1. the 180° domain wall on (11-20) in R3c LiNbO3, the Y wall: r2SCAN domain wall width 2ξ from a tanh fit 2.6 angstrom